Calculations on the Ni₂YMgSi₂ (101̄0) surface (P3̄m1) (13.9 Å film) with PBEsol yield a surface energy γ of 2.16 J m⁻².
Calculations on V_Ca⁰ (next to 3 Al, 6 Ca and 5 Mg) in AlMg₂Ca₃ (Cmmm) (36-atom cell, from the pure elements) with HSE06 (remark: doubtful: it includes the strain energy of another functional's geometry) yield an energy of formation of 1.21 eV.
Calculations on the (10-10) surface of Ca3Pd2In3Ge (P-62m) (13.1 Å film) with r²SCAN yield a surface energy γ of 0.88 J m⁻².
Calculations on a neutral Sc interstitial in Sc5As4Se (I4/m) (30-atom cell) with r²SCAN yield a largest host-atom relaxation distance of 0.435 Å.